[B2GP-PLYP-D3(BJ)//ωB97X-D3(BJ)] dissociative electron capture by gaseous CFCl3 to give CCl3 + F⁻ (remark: not checked against measurements): thermochemical reaction threshold ΔE(0 K) = 1.02 eV
[PBE0-D3(BJ)//ωB97X-D3(BJ)] gas-phase dissociative electron attachment e⁻ + SeH(NHMe) → SeH + NHMe⁻ (remark: not checked against measurements): thermochemical reaction threshold ΔE(0 K) = 1.87 eV
[B2GP-PLYP-D3(BJ)//ωB97X-D3(BJ)] gas-phase dissociative ionization e⁻ + ZnPh2 → ZnPh⁺ + Ph + 2 e⁻ (remark: not checked against measurements): thermochemical reaction threshold ΔE(0 K) = 10.66 eV
[PBE0-D3(BJ)//ωB97X-D3(BJ)] gas-phase dissociative ionization e⁻ + SnH3(NMe2) → SnH3⁺ + NMe2 + 2 e⁻ (remark: not checked against measurements): thermochemical reaction threshold ΔE(0 K) = 10.03 eV
[PBE0-D3(BJ)//ωB97X-D3(BJ)] the gas-phase dissociative electron attachment e⁻ + MoO2(OiPr) → MoO2 + OiPr⁻ (remark: not checked against measurements): thermochemical reaction threshold ΔE(0 K) = 2.80 eV
[r2SCAN-D4//ωB97X-D3(BJ)] gas-phase dissociative ionization e⁻ + SiF(NMe2)3 → Si(NMe2)3⁺ + F + 2 e⁻ (remark: not checked against measurements): thermochemical reaction threshold ΔE(0 K) = 11.83 eV
[PBE0-D3(BJ)//ωB97X-D3(BJ)] electron-impact cracking of GeF3 gas to GeF2⁺ + F + 2e⁻ (remark: not checked against measurements): thermochemical reaction threshold ΔE(0 K) = 14.27 eV
[r2SCAN-D4//ωB97X-D3(BJ)] the gas-phase dissociative electron attachment e⁻ + Rh(Me-amd)(CO)2 → Rh(Me-amd)(CO)⁻ + CO, Me-amd: N,N'-dimethylacetamidinato (remark: not checked against measurements): thermochemical reaction threshold ΔE(0 K) = 1.25 eV
[CCSD(T)//ωB97X-D3(BJ)] C2F3⁻ formation by electron attachment to gas-phase C2F3Cl with loss of a neutral chlorine atom, parent molecule: chlorotrifluoroethylene (remark: not checked against measurements): thermochemical reaction threshold ΔE(0 K) = 1.74 eV
[r2SCAN-D4//ωB97X-D3(BJ)] gas-phase DEA channel AlH3(thf) + e⁻ → H⁻ + AlH2(thf), thf: tetrahydrofuran (remark: not checked against measurements): thermochemical reaction threshold ΔE(0 K) = 2.84 eV
[ωB97M-V//ωB97X-D3(BJ)] ionizing collision of an electron with a free SbHCl2 molecule producing SbCl2 + H⁺ + 2e (remark: not checked against measurements): thermochemical reaction threshold ΔE(0 K) = 16.02 eV
[B2GP-PLYP-D3(BJ)//ωB97X-D3(BJ)] gas-phase dissociative ionization e⁻ + furan → C4H3O (SMILES [c]1ccoc1) + H⁺ + 2 e⁻ (remark: this method's mean absolute error is over its lab check's limit): thermochemical reaction threshold ΔE(0 K) = 18.67 eV
[B2GP-PLYP-D3(BJ)//ωB97X-D3(BJ)] the gas-phase dissociative electron attachment e⁻ + SiFClI2 → SiFClI + I⁻ (remark: not checked against measurements): thermochemical reaction threshold ΔE(0 K) = 0.15 eV
[r2SCAN-D4//ωB97X-D3(BJ)] the gas-phase dissociative electron attachment e⁻ + Ir(hfac)(C2H4) → Ir(C2H4)⁻ + hfac, hfac: hexafluoroacetylacetonato (remark: not checked against measurements; a ground state's spin is unsure): thermochemical reaction threshold ΔE(0 K) = 3.36 eV
[PBE0-D3(BJ)//ωB97X-D3(BJ)] I⁻ + GeFI2⁺ ion-pair channel of gas-phase GeFI3 under electron impact (remark: not checked against measurements): thermochemical reaction threshold ΔE(0 K) = 7.55 eV
[PBE0-D3(BJ)//ωB97X-D3(BJ)] the gas-phase dissociative electron attachment e⁻ + ScOBr → ScO + Br⁻ (remark: not checked against measurements): thermochemical reaction threshold ΔE(0 K) = 0.86 eV